Calculated properties

According to r2SCAN, the recoil ejection of F from the surface of fluorinated bixbyite In₂O₃(111) with 3.4 bridging F per nm² (kick 25° from the outward normal at a random open azimuth to the outermost F, which has 2 F-In bonds to the surface, 1.78 nm² cell at 0 K) has a pre-kick mean F-In bond length to the surface of 2.25 angstrom, an initial Bader charge of the F recoil atom of -0.78 e and a mean Bader charge ⟨q_In⟩ of its bonding partners before the recoil of 1.98 e.